DFT results

Q: What does r2SCAN with HSE06 band edges give for Co on Ti's site in SrTiO3 (R-3c) (remark: further charges may be stable; By its imaginary polar vibration the perfect crystal would distort at 0 K, and these numbers are for the undistorted form)?
A: The emission linewidth at 300 K for electron capture by the 0 charge state is 0.58 eV.

Q: What does r2SCAN meta-GGA give for a (001)-oriented NiSc2Si2 surface (No. 12) (Sc-terminated, with Si beneath)?
A: The outward relaxation of surface Sc atoms relative to the slab center is -0.04 Å.

Task: estimate the r2SCAN with HSE06 band edges result for the point defect Be_{Al} in wurtzite aluminum nitride (remark: further charges may be stable).
Answer: zero-phonon line for electron capture in charge state 0 4.32 eV, relaxation energy E_rel (electron capture, initial charge 0) 1.13 eV, mean phonon energy E_ph for capture of an electron by the 0 charge state 64 meV, lower-bound Huang-Rhys factor for capture of an electron by the defect with charge 0 17.6, classical barrier for nonradiative electron capture in the 0 charge state 2.24 eV and luminescence band maximum for radiative capture of an electron by the defect with charge 0 3.18 eV

Q: What does r2SCAN meta-GGA give for a (100)-oriented FeZrP surface (No. 62) (terminated by a half layer of Zr, with Zr beneath and, on the other side, terminated by a half layer of Zr, with Fe beneath)?
A: The average surface energy is 2.29 J/m^2 and the isotropic part of the mean tensile surface stress is 1.1 N/m.

Task: estimate the r2SCAN meta-GGA result for the (10-11) surface of PuGa2 (P6/mmm) (ending in Ga over Pu).
Answer: outward relaxation of surface Ga atoms relative to the slab center -0.15 Å

Task: estimate the r2SCAN+rVV10 result for the (10-14) surface of InGeTe2 (R-3m) (ending in InGeTe2 over InGeTe2).
Answer: azimuthally averaged tensile surface stress 0.8 N/m

Task: estimate the r2SCAN meta-GGA result for a (201)-oriented Cu2MgY2 surface (No. 127) (Cu-terminated, with Y beneath).
Answer: surface formation energy 1.1 J/m^2

Task: estimate the r2SCAN+rVV10 result for the (210) surface of Mg3CdSe4 (P-43m) (ending in half a plane of Mg over 2 Se, from the bulk band edges).
Answer: VBM depth below vacuum 6.5 eV